rhombohedral In3AlP2As2 (R3m, rhombohedral), on the lattice of Ga3AlP2As2; TPSS; mean electron mass 0.33 electron masses